First-principles data

Formula & Space group & Case & Method & Remark & Result \\
\hline
In5Sn3 & P4/mmm & neutral vacant In site (site 3 of 3), 32-atom simulation cell & LDA (VWN) & doubtful & N(E) within ~0.4 eV of E_F 0.482 states/eV per atom \\
Ca2Rh3Al & R-3m & neutral Al on the Ca site, 24-atom simulation cell & r2SCAN+SOC & - & N(E) within ~0.4 eV of E_F 0.590 states/eV per atom \\
Ta2Co & I4/mcm & - & HSE06 & - & N(E) within ~0.4 eV of E_F 0.651 states/eV per atom \\
ZrTaCo4 & F-43m & substitutional Al impurity at the Co site, substitution level 1/16 & r2SCAN & - & N(E) within ~0.4 eV of E_F 1.056 states/eV per atom; spin polarization near the Fermi level 2.86 %; net spin magnetisation per cell 17.9 Bohr magnetons; largest single-site spin moment (m_max) 1.426 Bohr magnetons \\
zirconium digermanide (ZrGe2) & P2_1/m & - & HSE06 & - & N(E) within ~0.4 eV of E_F 0.246 states/eV per atom \\
Sr3Ag9Zn2 & Immm & substitutional Ca impurity at the Sr site (16-fold site), dopant: Ca, 11.1% & r2SCAN & - & N(E) within ~0.4 eV of E_F 0.366 states/eV per atom \\
Sc5Ir3 & P-1 & - & TM & - & N(E) within ~0.4 eV of E_F 0.714 states/eV per atom \\
Pt2CuAl2 & P4/mbm & Fe substituting for Pt, 1 in 12 & PBEsol & - & N(E) within ~0.4 eV of E_F 0.284 states/eV per atom \\